| Compound | Space group | System | Functional | Remark | Result |
|---|---|---|---|---|---|
| Ca-doped tetragonal (P42/nmc) ZrO2 with Ca on 6.25% of cation sites and compensating vacancies on 3.12% of O sites | - | in-plane lattice fixed to the polar phase's (001) plane at +2% biaxial strain, most stable orientation of this phase, one Zr30Ca2O62 special quasirandom structure | DFT (r2SCAN) | the same calculation in r2SCAN+rVV10 missed its lab check; the polar phase is strongly distorted; the tetragonal cell is distorted, and is tetragonal only on average | relative energy (polar Pca2_1 film = 0) 13.8 meV per formula unit |
| gaseous Ti(vinyl)(NMe2)3 | - | name: tris(dimethylamido)(vinyl)titanium | ωB97M-V//ωB97X-D3(BJ) | - | energy of the rearranged cation relative to the cation at the neutral geometry -0.82 eV |
| corundum (aluminum(III) oxide) | - | complex of a Ga-on-Al substitution and a Si-on-Al substitution, charge 0, spin 1/2, about C3 symmetry, nucleus: O with 1 Si at 1.81 Å and 2 Al at 1.83 to 1.88 Å, 2.36 Å from the atom with the most spin, mean of 3 alike | hybrid DFT (HSE06) | this charge is never the stable one | spin-up minus spin-down p occupation in the atom's PAW sphere 0.022 electrons |
| gaseous tetrachlorooxomolybdenum (MoOCl4) | - | Mo atom (bonded to O and 4 Cl), isolated, in vacuum | all-electron r²SCAN ΔSCF on r²SCAN+rVV10 geometries | its lab check passed, but lacked some of these elements; less sure for a transition metal in a compound | Mo 3d5/2 XPS binding-energy shift relative to Mo bonded to 6 C in gas-phase molybdenum hexacarbonyl 5.15 eV |
| interstitial O near the interface of amorphous SiO2 on amorphous InGaZnO4 (model 2) | - | 4.0 Å into the amorphous InGaZnO4 from interface 2, bonded to 2 In + 1 Zn at charge +2, bonded to 2 In + 1 Zn at charge -2 | hybrid DFT (HSE06) | one site in one model; the defect moves or rebonds away from this site | net spin magnetic moment in charge state -2 0.00 Bohr magnetons; shortest bond distance from the O atom, to a neighbouring Zn, charge state -2 1.946 Å; Q(O) from IAO analysis, charge state -2 -0.99 e |
| cubic yttrium sesquioxide | Ia-3 | Co-on-Y substitution, Y site surrounded by 6 O atoms averaging 2.28 Å away, m_tot(q = -1) = 3 μB, m_tot(q = -2) = 2 μB, q = -1 not in its ground-state configuration | DD-r²SCAN + one-dimensional multiphonon theory with HSE06 coupling | a lower electronic state was found; a real capture probably passes through an excited state; one vibration describes it poorly; such values missed their lab check badly, and real capture can be far faster | direct multiphonon-emission cross section for conduction-band electron capture at 300 K, q = -1 6.4e-19 cm² |
| Zr | P63/mmc | Os migration by the vacancy mechanism, on Zr's site, paired with a vacancy of Zr | PBEsol on r²SCAN geometries | not checked against measurements | migration barrier within the (001) plane 1.23 eV; upper bound on the barrier to 3D long-range migration, E_m 1.37 eV; highest saddle-point energy for solute jumps, relative to the most stable solute–vacancy pair 1.23 eV; solute–vacancy binding enthalpy at 0 K (positive when the pair is bound) 0.42 eV |
| Mg in place of one Ni atom 3.3 Å below the Ni/Si-terminated NiSi(010) surface | - | axes b < a < c | BEEF-vdW on rescaled rev-vdW-DF2 geometries | the same calculation in rev-vdW-DF2 missed its lab check on pure metals | reaction energy for substituting Mg for Ni, consuming solid Mg and forming ferromagnetic solid Ni 2.35 eV; solute segregation energy (zero at the corresponding site 5.0 Å deep, negative where this site is more stable) -0.09 eV |
| O_i in the interfacial region of HfO2 on Ge(001) | - | 5.9 Å into the amorphous HfO2 from interface 1, the upper (001) face of Ge against HfO2, bonded to 3 Hf + 1 O at charge 0, bonded to 3 Hf at charge -2 | hybrid DFT (HSE06) | one site in one model; one charge is only metastable; includes a wider rearrangement of the stack; the defect moves or rebonds away from this site; its depth differs with its charge; this method missed its lab check | thermodynamic charge-state transition energy (0/-2) from the top of the germanium valence band -0.08 eV; E_c − E(0/-2), Ge 0.75 eV; 0/-2 trap level above the valence band edge of amorphous HfO2 1.85 eV; depth of the (0/-2) defect level below the conduction band edge of amorphous HfO2 3.71 eV; thermodynamic charge-state transition energy (-1/-2) from the top of the germanium valence band -0.90 eV; E_c − E(-1/-2), Ge 1.57 eV |
| a single Ta adatom at a close-packed step of Ni(100) | - | - | transition-state theory on r²SCAN+rVV10 with RPBE's prefactor | this method missed its lab check on barriers; the adatom is metastable, as it's lower once it enters or rearranges the surface; the prefactor is assumed, and may be tenfold off | exchange rate per path for step descent at 25 °C 1100 s⁻¹; exchange rate per path for step descent at 100 °C 80000 s⁻¹; exchange rate per path for step descent at 250 °C 1.1e+07 s⁻¹; exchange rate per path for step descent at 400 °C 1.7e+08 s⁻¹ |
| an O vacancy with added H near the interface of amorphous HfO2 on amorphous SiO2 | - | 0.8 Å into the amorphous SiO2 from interface 1 | HISS | one site in one model; a metastable level in HSE06; includes a wider rearrangement of the stack; the same calculation in HSE06 missed its lab check | 0/-1 trap level above the valence band edge of amorphous HfO2 3.22 eV |
| rearranged form of amorphous SiO2 with OH, then modified (added HF: 5.5 per nm²) | - | recoil ejection of SiF3 from the surface, kick along the outward normal to the group SiF3 as a whole, which has 2 Si-O bonds to the surface and whose Si lies 1.77 Å below the highest atom, 1.45 nm² cell at 0 K | HSE06 on r²SCAN geometries | not checked against measurements; a learned potential made the glass | unrelaxed binding energy of SiF3 (cost of removal as a neutral unit, all atoms fixed) 9.99 eV |
| molybdenite (moly disulfide) | P6_3/mmc | complex of a C-on-S substitution and a W-on-Mo substitution, 2H polytype, at the measured lattice, charge 0, Cs symmetry, local vibrational mode: the highest of 3, mainly a stretch of W-C | DFT (r2SCAN) | - | KE(defect C)/KE(mode) 0.95; kinetic energy distribution (KED) fraction for one tungsten atom 2.02 Å from the defect's carbon 0.03; polar angle θ of the displacement relative to c (defect C) 78 deg |
| ferroelectric orthorhombic hafnium(IV) oxide | - | complex of a La-on-Hf substitution and a vacancy on the O sublattice, ground-state structure at each charge state q | hybrid DFT (HSE06) | not checked against measurements | formation energy change ΔE_form at the VBM for defect charge -1 and a -1.5% hydrostatic change in cell volume 207 meV; formation energy change ΔE_form at the VBM for defect charge -1 and a +1.5% hydrostatic change in cell volume -204 meV; change in defect formation energy at -2% biaxial strain in the (001) plane for charge state -1, with the Fermi level at the VBM 329 meV; change in defect formation energy at +2% biaxial strain in the (001) plane for charge state -1, with the Fermi level at the VBM -358 meV; strain-induced shift in formation energy for charge state q = -1 with E_F at the valence band maximum, uniaxial stress along [100], ε = -1% 31 meV; strain-induced shift in formation energy for charge state q = -1 with E_F at the valence band maximum, uniaxial stress along [100], ε = +1% -34 meV |
| A-lanthanum sesquioxide | - | complex of a Zr-on-La substitution and a vacancy on the O sublattice, ground-state structure at each charge state q | DD-r²SCAN | its two charges lie on unlike sites or axes; not checked against measurements | ε(+/2+) − E_v 4.70 eV; dε(+2/+1)/dP, referenced to the VBM 29 meV/GPa; pressure coefficient of E_C − ε(+2/+1) -26 meV/GPa |
| a single H adatom on monolayer 1T-PtS2 | - | - | r²SCAN+rVV10 | - | closest S separation at the diffusion saddle point (lowest-barrier hop) 1.71 Å; adatom height at the transition state of the easiest hop, relative to the clean surface's outermost atom 0.70 Å; Bader charge at the transition state for the most favourable hop 0.13 e; Hirshfeld spin moment (absolute value) of the diffusing adatom at the top of the lowest hopping barrier 0.07 Bohr magnetons |
| amorphous gallium zinc oxide with an atomic Ga:Zn ratio of 5:1 | - | O atom (neighbours Ga at 1.88 Å (which has 5 O), Zn at 1.91 Å (4 O), Ga at 2.01 Å (5 O)), quenched structure 3, no defects | HSE06 ΔSCF on r²SCAN geometries | not checked against measurements; a learned potential made the glass | O 1s core-level binding energy shift relative to the O average in the defect-free film -0.79 eV |
| diffusion of the pair of substitutional Si and a vacancy on Al sites along the coincidence interface of Al3Sc(111) with Ti-terminated TiN(111) | - | matched at 1:4 surface cells, rotated by 0°, TiN strained by -3.4% and -3.4% | RPBE | the same calculation in r2SCAN missed its lab check; an idealized interface | defect segregation energy with respect to bulk Al3Sc (negative = bound) -0.24 eV |
| SiO2 on Si0.5Ge0.5(001) strained to Si | - | Si dangling bond (backed by two Si and one Ge, a centre of the Pb family) near the interface, 0.9 Å into the Si0.5Ge0.5 from interface 1, total charge 0, reaction: Si-H + HF → Si-F + H2 | HISS | one path at one site in one model; the products have a lower arrangement; not checked against measurements | backward barrier 2.11 eV; ΔE_rxn -0.37 eV |
| atomic Br adsorbed on Al-terminated Al3Ta(110) precovered with 2.9 I per nm² | - | 1.4 nm² cell | rev-vdW-DF2 | this method missed its lab check on clean surfaces | ΔE_ads (negative for stable adsorption) -3.20 eV; ΔΔE_ads vs. clean surface (positive = weaker binding) 0.22 eV |
| bare β-Ga2O3(010) | - | ligand transfer O* + Hacnac → O-H* + acnac* (acnac = 4-iminopent-2-en-2-olate), which hands acnac to a top Ga atom (originally bonded to 3 O), 1.37 nm² cell | r²SCAN+rVV10 | not checked against measurements; no saddle was found; the barrier from the intact adsorbed state is unknown; the surface is metastable, as it has a lower form | E_a from the initial state of the path 0.00 eV |
| HfZrO4 | Pc | Al on Zr's site next to Al on Zr's site, polar orthorhombic phase, Hf and Zr in alternate (001) planes, charge -1, spin 1/2, about C1 symmetry, nucleus: O with 1 Al at 2.04 Å, 1 Zr at 2.04 Å, 1 Hf at 2.14 Å and 1 O at 2.24 Å, 2.24 Å from the atom with the most spin | r²SCAN on HSE06 geometries | this charge is never the stable one | electric quadrupole interaction constant eQV_zz/h of O-17 -2.74 MHz; local spin population from Voronoi analysis 0.230 electrons |
| Ir atom inserted into amorphous MgSiO3 | - | total cell charge 0, mean over cells of the lowest-energy site | DFT (r2SCAN) | this method missed its lab check; a learned potential made the glass | shortest interatomic distance from Ir 1.94 Å |
| reaction TiCpCl* → Ti(Cp)* + Cl* on Si/Ti-terminated Ti5Si3(0001) | - | - | RPBE//rev-vdW-DF2 | this method puts whole depositions too far uphill; the program warned about an electronic state | reaction energy at infinite separation of the adsorbed species -1.10 eV |
| complex of one nitrogen vacancy and 2 hydrogen atoms near the interface of Si2N2O on Si(001) | - | distance from interface 1 into the Si: 0.2 Å | TASK | one site in one model; the passivant doesn't stay bonded at the defect; the same calculation in HSE06 missed its lab check | thermodynamic charge-state transition energy (+1/0) from the top of the silicon valence band 0.38 eV |
| H interstitial in amorphous In-Sn-Zn-O (In:Sn:Zn = 4:1:1) | - | realization no. 4 of the 150-atom cell | HSE06 (relaxed in HSE06) | a learned potential made the glass; the activation energy is too high, to judge by measurements on In-Ga-Zn oxides | effective long-range hopping barrier with the deepest site as energy zero, charge +1 1.25 eV |
| magnesium monoxide | Fm-3m | complex of a Sc-on-Mg substitution and a vacancy on the Mg sublattice, charge +1, spin 1, about C2v symmetry, nucleus: O with 6 Mg at 2.06 to 2.13 Å, 2.94 Å from the atom with the most spin, mean of 2 alike | r²SCAN on HSE06 geometries | HSE06, which gave the structure, may spread the hole too far; in a test radical the isotropic part was over 25% off the all-electron value | isotropic ¹⁷O hyperfine constant A_iso -1.56 MHz; axial component of the ¹⁷O hyperfine tensor, (A∥ − A_iso)/2 -2.76 MHz |
| aqueous reaction HfF3-OSi(OH)3 + H3PO4 (Hf–O cleavage, Hf silicate cluster model) | - | pathway with the entering group first bound to the metal, at 1 M etchant with 3 more explicit waters | LC-ωPBE-D3(BJ)/SMD//B3LYP-D4 | this method missed its lab check; the change with temperature is unreliable; the metal has fewer neighbors than in many solids, so may react far more easily than its film; the metal may hold too few waters; ωB97M-V's barriers on metals are below measured ones; forms with a further bridge, which can be much lower, were left out | log10 of the Eyring rate constant per bond (s⁻¹) at 80 °C and 1 M etchant 6.5; log10 of the Eyring rate constant per bond (s⁻¹) at 160 °C and 1 M etchant 7.6 |
| 3C polytype of SiC (F-43m) with lead substituting for 3.12% of the silicon at a dopant density of 1.5×10²¹ cm⁻³ | - | neutral dopants on a regular lattice, r2SCAN cell of the dopant-free crystal, SOC off | DFT (r2SCAN) | not checked against measurements | shift caused by doping in the lowest of the levels split from the top of the valence band -0.637 eV; SW of the lowest VBM sublevel 10 %; valence band edge shift due to doping (second split component from the bottom) 0.053 eV; Bloch spectral weight of the second level of the split VBM in order of increasing energy 86 % |
| As on Ga's site with added H near the interface of Al2O3 on As-terminated In0.5Ga0.5As(001) | - | top interface Al2O3/In0.5Ga0.5As(001) with As termination, no. 1, 2.3 Å on the In0.5Ga0.5As side | hybrid DFT (HSE06) | one site in one model; shallow levels aren't counted | equilibrium defect charge state across the full band gap of In0.5Ga0.5As 1 e |
| ditantalum carbide | P-3m1 | Sn-on-C substitution | DFT (r2SCAN) | not checked against measurements | Sn impurity formation energy, referenced to bulk Sn and diamond 9.60 eV |
| amorphous Ta2O5 surface with OH at an areal density of 4.7 nm⁻² | - | S atom (bonded to H and C, and to Ta of the surface) of intact adsorbed EtSH, adsorbed at an areal density of 0.79/nm² | PBEsol ΔSCF on r²SCAN+rVV10 geometries | its lab check passed, but had no case like this; one small patch, and a learned potential made the glass; the surface is metastable, as it has a lower form | S 2p3/2 binding energy (referenced to the vacuum level of the adsorbate-free surface, calibrated to one measured line) 168.49 eV |